antipolar Pbca ZrO<sub>2</sub> (001) slab in vacuum (6 cation layers), a × b × c = 10.1 × 5.3 × 5.1 Å for indexing, unterminated, 1 Ge_Zr in a 53 Å² surface cell, dopants in the surface-most cation layer | LDA on r2SCAN+rVV10 geometries (remark: not checked against measurements) | Ge solution energy with rutile GeO<sub>2</sub> as reactant and monoclinic ZrO<sub>2</sub> as product: -0.023 eV per Ge | change in vacuum-level discontinuity on dopant incorporation (surface near the dopants minus remote surface): 0.28 eV